Computed values

Crystal	System	Theory	Remark	Result
amorphous HfO2 with 6.7 OH per nm²	reaction AcOH → OAc* + H* (by O-H scission; AcOH = acetic acid), 1.19 nm² cell, gas at 10 Pa	transition-state theory on r2SCAN+rVV10	this method missed its lab check on sticking probabilities; no saddle was found; one patch of a glass that a learned potential made; other bonds change too; the product can fall back, so it assumes a further step that takes 1 s	log10 of the net rate per site in s⁻¹, ignoring competing reactions (150 °C) 4.3; log10 of the net rate per site in s⁻¹, ignoring competing reactions (250 °C) 1.2; log10 of the net rate per site in s⁻¹, ignoring competing reactions (350 °C) -1.1; log10 of the net rate per site in s⁻¹, ignoring competing reactions (450 °C) -2.8
bare Cu(111)	reaction Hf(OtBu)4 → C16H35HfO4* + H* (by C-H scission; Hf(OtBu)4 = tetrakis(tert-butoxo)hafnium) at a full inhibitor layer of acetylacetone (enol) (bound by Hacac → C5H7O2* + ½ H2; 2.7 per nm²), less one molecule per cell,, 1.48 nm² cell, gas at 10 Pa	transition-state theory on optB88-vdW//r2SCAN+rVV10	not checked against measurements; assumes that the H is carried off; the inhibitors move aside, over an unknown barrier; with estimated vibrations	log10 of the net rate per site in s⁻¹, ignoring competing reactions (150 °C) -7.0; log10 of the net rate per site in s⁻¹, ignoring competing reactions (250 °C) -6.8; log10 of the net rate per site in s⁻¹, ignoring competing reactions (350 °C) -6.5
clean Ru(0001)	reaction Ru(tmm)(CO)3 → C7H5O3Ru* + H* (by C-H scission; Ru(tmm)(CO)3 = tricarbonyl(trimethylenemethane)ruthenium) at a full inhibitor layer of isopropanol (bound by iPrOH → C3H7O* + ½ H2; 3.8 per nm²), 1.57 nm² slab cell, gas phase at 10 Pa	transition-state theory on optB88-vdW//r2SCAN+rVV10	not checked against measurements; assumes that the H is carried off; with estimated vibrations	log10 of the net rate per site in s⁻¹, ignoring competing reactions (150 °C) -8.8; log10 of the net rate per site in s⁻¹, ignoring competing reactions (250 °C) -7.3; log10 of the net rate per site in s⁻¹, ignoring competing reactions (350 °C) -6.3
clean TiN (100) facet	reaction Si(nPr)Cl3 → SiC3H7Cl2* + Cl* (Si(nPr)Cl3 = trichloro(propyl)silane), 1.16 nm² slab cell, gas phase at 10 Pa	transition-state theory on optB88-vdW//r2SCAN+rVV10	r2SCAN+rVV10 missed its lab check on sticking probabilities; its electronic state is in doubt; with estimated vibrations	log10 of the net rate per site in s⁻¹, ignoring competing reactions (150 °C) -1.9; log10 of the net rate per site in s⁻¹, ignoring competing reactions (250 °C) 0.9; log10 of the net rate per site in s⁻¹, ignoring competing reactions (350 °C) 2.1; log10 of the net rate per site in s⁻¹, ignoring competing reactions (450 °C) 1.7
clean W(110)	reaction [C5H13O2Si]* + Ru(tmm)(CO)3 → [C5H13O2Si]Ru(tmm)(CO)2* + CO (Ru(tmm)(CO)3 = tricarbonyl(trimethylenemethane)ruthenium) at a full inhibitor layer of trimethoxy(propyl)silane (bound by Si(nPr)(OMe)3 → SiC5H13O2* + CH2O* + ½ H2; 2.0 per nm²), 1.48 nm² slab cell, gas phase at 10 Pa	transition-state theory on optB88-vdW//r2SCAN+rVV10	not checked against measurements; an unconfirmed saddle; the separated products may be too high; with estimated vibrations	log10 of the net rate per site in s⁻¹, ignoring competing reactions (150 °C) -15.5; log10 of the net rate per site in s⁻¹, ignoring competing reactions (250 °C) -12.5; log10 of the net rate per site in s⁻¹, ignoring competing reactions (350 °C) -10.4
amorphous Al2O3 with 7.2 OH per nm²	reaction MoCl5 → MoCl4* + Cl* at a full inhibitor layer of acetic acid (bound by AcOH + OH* → C2H3O2* + H2O; 5.4 per nm²), less one molecule per cell,, 1.11 nm² cell, gas at 10 Pa	transition-state theory on optB88-vdW//r2SCAN+rVV10	not checked against measurements; a structure isn't fully relaxed; from a constrained structure, not a true saddle; one patch of a glass that a learned potential made; the product can fall back, so it assumes a further step that takes 1 s; the reference layer relaxed to a lower form; the slab has a lower form; with estimated vibrations	log10 of the net rate per site in s⁻¹, ignoring competing reactions (250 °C) -26.1; log10 of the net rate per site in s⁻¹, ignoring competing reactions (400 °C) -23.3; log10 of the net rate per site in s⁻¹, ignoring competing reactions (550 °C) -21.6
SiOCH, modeled as methylated amorphous SiO₂ with 2.8 Si-CH₃ and 1.4 OH per nm²	reaction O-[C4H12NSi]* + RuCp2 → O-Ru(C5H5)* + [C4H12NSi]C5H5 (RuCp2 = bis(cyclopentadienyl)ruthenium) at a full inhibitor layer of bis(dimethylamino)dimethylsilane (bound by SiMe2(NMe2)2 + H* → SiC4H12N* + C2H7N; 0.7 per nm²), 1.45 nm² slab cell, gas phase at 10 Pa	transition-state theory on optB88-vdW//r2SCAN+rVV10	not checked against measurements; a higher saddle may lie on the way; one patch of a glass that a learned potential made; the slab may have a lower form; with estimated vibrations	log10 of the net rate per site in s⁻¹, ignoring competing reactions (150 °C) -34.3; log10 of the net rate per site in s⁻¹, ignoring competing reactions (250 °C) -26.8; log10 of the net rate per site in s⁻¹, ignoring competing reactions (350 °C) -22.4
amorphous WO₃ slab with a surface OH density of 4.1 per nm², modeling the native oxide on tungsten	reaction O-[C5H13O2Si]* + Hf(NMe2)4 → O-Hf(NMe2)3* + [C5H13O2Si]NMe2 (Hf(NMe2)4 = tetrakis(dimethylamido)hafnium) at a full inhibitor layer of trimethoxy(propyl)silane (bound by Si(nPr)(OMe)3 + H* → SiC5H13O2* + CH4O; 2.0 per nm²), less one molecule per cell,, 1.46 nm² slab cell, gas phase at 10 Pa	transition-state theory on rev-vdW-DF2//r2SCAN+rVV10	not checked against measurements; from a constrained structure, not a true saddle; one patch of a glass that a learned potential made; the separated products may be too high; with estimated vibrations	log10 of the net rate per site in s⁻¹, ignoring competing reactions (150 °C) -16.0; log10 of the net rate per site in s⁻¹, ignoring competing reactions (250 °C) -14.1; log10 of the net rate per site in s⁻¹, ignoring competing reactions (350 °C) -12.7
a-Si₃N₄ with 4.3 NH₂/nm² and 4.3 NH/nm²	reaction MoF6 → MoF5* + F* at a full inhibitor layer of acetic acid (bound by AcOH + NH2* → C2H3O2* + NH3; 4.3 per nm²), less one molecule per cell,, 1.16 nm² slab cell, gas phase at 10 Pa	transition-state theory on optB88-vdW//r2SCAN+rVV10	not checked against measurements; its edge-sharing tetrahedra may be unusually reactive; one patch of a glass that a learned potential made; the product can fall back, so it assumes a further step that takes 1 s; the slab has a lower form; with estimated vibrations	log10 of the net rate per site in s⁻¹, ignoring competing reactions (250 °C) -2.1; log10 of the net rate per site in s⁻¹, ignoring competing reactions (400 °C) -4.7; log10 of the net rate per site in s⁻¹, ignoring competing reactions (550 °C) -6.3
bare tetragonal W2N(001), of the β-Mo2N type	reaction SiMe3(NMe2) → C5H14NSi* + H* (by C-H scission, on the surface's metal atoms; SiMe3(NMe2) = (dimethylamino)trimethylsilane), 1.46 nm² slab cell, gas phase at 10 Pa	transition-state theory on r2SCAN+rVV10	this method missed its lab check on sticking probabilities; a structure isn't fully relaxed; the slab has a lower form	log10 of the net rate per site in s⁻¹, ignoring competing reactions (150 °C) 4.4; log10 of the net rate per site in s⁻¹, ignoring competing reactions (250 °C) 4.3; log10 of the net rate per site in s⁻¹, ignoring competing reactions (350 °C) 4.3; log10 of the net rate per site in s⁻¹, ignoring competing reactions (450 °C) 4.3
clean Mo(110)	reaction [CH3S]* + Mo(CO)6 → [CH3S]Mo(CO)5* + CO at a full inhibitor layer of methanethiol (bound by MeSH → CH3S* + ½ H2; 7.8 per nm²), less one molecule per cell,, 1.54 nm² slab cell, gas phase at 10 Pa	transition-state theory on rev-vdW-DF2//r2SCAN+rVV10	not checked against measurements; an upper limit; assumes that the by-product leaves freely; from a constrained structure, not a true saddle; the final products' energy is unknown; the top may be a constrained point on the way into the layer; with estimated vibrations	log10 of the net rate per site in s⁻¹, ignoring competing reactions (150 °C) -12.1; log10 of the net rate per site in s⁻¹, ignoring competing reactions (250 °C) -10.5; log10 of the net rate per site in s⁻¹, ignoring competing reactions (350 °C) -9.3
dimerized Si(100)-(2×1) surface saturated with one H atom per dimer atom	reaction Mo(MeCp)(CO)2(NO) → Mo(MeCp)(CO)(NO)* + CO (Mo(MeCp)(CO)2(NO) = dicarbonyl(methylcyclopentadienyl)(nitrosyl)molybdenum), 1.18 nm² slab cell, gas phase at 10 Pa	transition-state theory on rev-vdW-DF2//r2SCAN+rVV10	this method missed its lab check on sticking probabilities	log10 of the net rate per site in s⁻¹, ignoring competing reactions (150 °C) -13.3; log10 of the net rate per site in s⁻¹, ignoring competing reactions (250 °C) -11.0; log10 of the net rate per site in s⁻¹, ignoring competing reactions (350 °C) -9.4; log10 of the net rate per site in s⁻¹, ignoring competing reactions (450 °C) -8.2
Si0.5Ge0.5(100), with OH on each dimer's Si and H on its Ge, on alternate sides of the row	reaction OH* + aniline → NHPh* + H2O, 1.22 nm² cell, gas at 10 Pa	transition-state theory on rev-vdW-DF2//r2SCAN+rVV10	this method missed its lab check on sticking probabilities; one random arrangement of the alloy; with estimated vibrations	log10 of the net rate per site in s⁻¹, ignoring competing reactions (150 °C) -10.9; log10 of the net rate per site in s⁻¹, ignoring competing reactions (250 °C) -9.1; log10 of the net rate per site in s⁻¹, ignoring competing reactions (350 °C) -7.8; log10 of the net rate per site in s⁻¹, ignoring competing reactions (450 °C) -6.9
amorphous Si2N2O with 1.7 NH2, 3.4 OH and 3.4 NH per nm²	reaction O-H* + MoOCl4 → O-MoCl4(OH)*, 1.18 nm² cell, gas at 10 Pa	transition-state theory on rev-vdW-DF2//r2SCAN+rVV10	this method missed its lab check on sticking probabilities; a higher saddle may lie on the way; its edge-sharing tetrahedra may be unusually reactive; one patch of a glass that a learned potential made; the product can fall back, so it assumes a further step that takes 1 s; the product is barely a minimum; the slab has a lower form; with estimated vibrations	log10 of the net rate per site in s⁻¹, ignoring competing reactions (150 °C) -10.6; log10 of the net rate per site in s⁻¹, ignoring competing reactions (250 °C) -11.4; log10 of the net rate per site in s⁻¹, ignoring competing reactions (350 °C) -11.9; log10 of the net rate per site in s⁻¹, ignoring competing reactions (450 °C) -12.3
OH-terminated amorphous TiO₂ (4.1 OH nm⁻²)	reaction O-H* + Hf(NMe2)4 → O-Hf(NMe2)3* + HNMe2 (Hf(NMe2)4 = tetrakis(dimethylamido)hafnium) at a full inhibitor layer of butylphosphonic acid (bound by BuPO3H2 + OH* → PC4H10O3* + H2O; 3.4 per nm²), less one molecule per cell,, 1.46 nm² slab cell, gas phase at 10 Pa	transition-state theory on rev-vdW-DF2//r2SCAN+rVV10	not checked against measurements; an unconfirmed saddle; one patch of a glass that a learned potential made; the reference layer relaxed to a lower form; the separated products may be too high; with estimated vibrations	log10 of the net rate per site in s⁻¹, ignoring competing reactions (150 °C) -14.2; log10 of the net rate per site in s⁻¹, ignoring competing reactions (250 °C) -11.8; log10 of the net rate per site in s⁻¹, ignoring competing reactions (350 °C) -10.4